Simulation summary

crystal	symmetry	system	experimental value	theory	remark	surface energy [J/m²]
ordered Na₀.₅Li₀.₅Cl(110) slab	P4/mmm, no. 123	slab thickness = 13.4 Å	-	revPBE	doubtful: it includes the strain energy of another functional's geometry	0.00
Au₂K₂GeSe₄(010) slab	Fddd, no. 70	slab thickness = 14.0 Å	-	MACE-MPA-0+D3(BJ) (machine-learned potential)	-	0.40
PdSb₂(001) slab	Pa-3, no. 205	slab thickness = 9.7 Å	-	PET-OMat-S (machine-learned potential)	-	0.41
CuZn	R-3m	(11-20) surface, 7.9 Å film	-	MACE-MPA-0 (machine-learned potential)	-	1.13
alpha-alane (AlH₃)	-	(11-20) surface plane, slab thickness = 6.7 Å	-	PBEsol+D3(BJ)	doubtful: it includes the strain energy of another functional's geometry	0.87
Co2GeSi	P21	(001) surface, 8.9 Å film	-	DFT (PBE)	doubtful: it includes the strain energy of another functional's geometry	1.83
B1 PbS(001) slab	-	slab thickness = 5.9 Å	-	DFT (PBEsol)	-	0.17
ThCu2	P6/mmm	(11-20) surface, 10.8 Å film	-	PET-MAD-S 1.6 (machine-learned potential)	-	1.47
ordered ZnS₀.₆Te₀.₄(100) slab	C2, no. 5	slab thickness = 8.9 Å	-	DFT (r2SCAN)	doubtful: it includes the strain energy of another functional's geometry	0.75
TiTa₂C₃(10-10) slab	P-3m1, no. 164	slab thickness = 8.1 Å	-	PET-MAD-S 1.6 (machine-learned potential)	-	4.04
AuNa₂(101) slab	I4/mcm, no. 140	slab thickness = 8.7 Å	-	PET-OMAD-S (machine-learned potential)	-	0.40
CuNi(11-20) slab	P-6m2, no. 187	slab thickness = 8.6 Å	-	DFT (PBE)	doubtful: it includes the strain energy of another functional's geometry	1.94
InPd₂Lu₂(100) slab	P4/mbm, no. 127	slab thickness = 11.4 Å	-	DFT (PBEsol)	-	1.47
ZnTe(110) slab	-	slab thickness = 13.0 Å	surface energy = 0.56 J/m² ((110) face, fracture energy, fracture experiments)	DFT (PBE)	doubtful: it includes the strain energy of another functional's geometry	0.31
Ta₂O₅(010) slab	Pmmn, no. 59	slab thickness = 13.1 Å	-	DFT (PBE)	-	0.60
Ir₂RuSi₆(100) slab	I4/mmm, no. 139	slab thickness = 3.9 Å	-	DFT (PBEsol)	-	1.38
TaAs₂(100) slab	C2/m, no. 12	slab thickness = 8.1 Å	-	PET-OMAD-S (machine-learned potential)	-	1.56
Ti₃Pb(0001) slab	P6₃/mmc, no. 194	slab thickness = 7.0 Å	-	SevenNet-l3i5 (machine-learned potential)	-	0.95
AlGaO₃(11-20) slab	R3c, no. 161	slab thickness = 9.9 Å	-	PBE+D3	doubtful: it includes the strain energy of another functional's geometry	2.04
Au3Mg2	P-3m1	(0001) surface, 11.2 Å film	-	DFT (LDA)	doubtful: it includes the strain energy of another functional's geometry	1.00
In₂S₂Se(100) slab	C2, no. 5	slab thickness = 9.9 Å	-	PET-OMat-S (machine-learned potential)	-	0.21
ZnCd₂S₃(100) slab	C2, no. 5	slab thickness = 18.0 Å	-	Stillinger-Weber (force field)	-	1.01
wurtzite InP(10-10) slab	-	slab thickness = 10.8 Å	InP (F-43m): surface energy = 0.86 J/m² (single crystal, (110) face, indentation bend fracture)	DFT (r2SCAN)	doubtful: it includes the strain energy of another functional's geometry	0.63
α-quartz SiO₂(0001) slab	-	slab thickness = 7.3 Å	SiO2 (quartz, P3121): mean surface energy = 0.78 J/m² (powder)	PBEsol+D3	doubtful: it includes the strain energy of another functional's geometry	2.41